Simulation summary

Calculations on K3LiSiO4 in C2 with r2SCAN yield a computed minimum direct energy gap of 4.10 eV.

Calculations on KB2H7 in C2 (ISPIN = 1) with PBE yield a computed minimum direct energy gap of 5.90 eV.

Calculations on CsRbTeO3 in P-3m1 with HSE06 yield a computed minimum direct energy gap of 4.82 eV.

Calculations on Cs2SiF6 in Fm-3m with r²SCAN0 yield a computed minimum direct energy gap of 10.69 eV and a crystal density of 3.90 g/cm³.

With r2SCAN, we obtain for B3O4F in P2_1/c a computed minimum direct energy gap of 6.97 eV.

Calculations on Cu2HgI4 in I-42m with HSE06 yield a computed minimum direct energy gap of 1.63 eV.

Calculations on KBe4As3 in P4/mmm with HSE06 yield a computed minimum direct energy gap of 1.50 eV.

Calculations on Li2ZnSiO4 in Cmc2_1 with HSE06 yield a computed minimum direct energy gap of 5.90 eV.

With HSE06, we obtain for LaAg2BS4 in I-42m a computed minimum direct energy gap of 1.02 eV.

With PBE, we obtain for Hg2B6O11 in P1 a computed minimum direct energy gap of 4.23 eV.

With HSE06, we obtain for InPaF6 in P-6 a computed minimum direct energy gap of 2.28 eV.

With HSE06, we obtain for Hf2ZrO6 in P-3m1 a computed minimum direct energy gap of 5.30 eV.